Hf₂Be₂Tl in Cmmm, no. 65 by r²SCAN -> mean Bader basin volume (Hf) 16.2 Å³, mean Bader basin volume (Be) 7.4 Å³, mean Bader basin volume (Tl) 28.8 Å³
Sc₂NiZnC in P4/mmm, no. 123 by r²SCAN -> mean Bader basin volume (Sc) 11.1 Å³, mean Bader basin volume (Ni) 16.1 Å³, mean Bader basin volume (Zn) 24.4 Å³, mean Bader basin volume (C) 12.9 Å³
LiPbI₃ in P2₁/m, no. 11 by r2SCAN+rVV10 -> mean Bader basin volume (Li) 4.2 Å³, mean Bader basin volume (Pb) 26.9 Å³, mean Bader basin volume (I) 53.5 Å³
Rb₂CoCrSe₄ in Fddd, no. 70 by r2SCAN+rVV10 -> mean Bader basin volume (Rb) 28.2 Å³, mean Bader basin volume (Co) 13.6 Å³, mean Bader basin volume (Cr) 11.6 Å³, mean Bader basin volume (Se) 36.7 Å³
BaSrGa2 in P4/mmm by r²SCAN -> mean Bader basin volume (Ba) 30.7 Å³, mean Bader basin volume (Sr) 20.5 Å³, mean Bader basin volume (Ga) 37.5 Å³
CaAu2Si in Cmcm by r²SCAN -> mean Bader basin volume (Ca) 13.1 Å³, mean Bader basin volume (Au) 24.6 Å³, mean Bader basin volume (Si) 15.1 Å³
Ag₂Au₈Zn in C2/m, no. 12 by r²SCAN -> mean Bader basin volume (Ag) 15.5 Å³, mean Bader basin volume (Au) 18.3 Å³, mean Bader basin volume (Zn) 11.5 Å³
Ti6AuGa5 in Immm by r²SCAN -> mean Bader basin volume (Ti) 11.8 Å³, mean Bader basin volume (Au) 23.9 Å³, mean Bader basin volume (Ga) 18.8 Å³